{"formula": "monoclinic Rb₂Be₈AsP₅", "sg": "P2/m, monoclinic", "xc": "GGA-PBEsol", "enthalpy of formation [eV/atom]": -0.3}
{"formula": "HfZr3Ta2W2Si4", "sg": "Pm", "xc": "GGA-PBEsol", "enthalpy of formation [eV/atom]": -0.8}
{"formula": "trigonal CaY₂Te₃", "sg": "P3̄m1, trigonal", "xc": "vdW-DF2", "remark": "doubtful: it includes the strain energy of another functional's geometry", "enthalpy of formation [eV/atom]": -1.4}
{"formula": "tetragonal InGaAs₂", "sg": "I4̄2m, tetragonal", "xc": "r2SCAN+rVV10", "enthalpy of formation [eV/atom]": -0.4}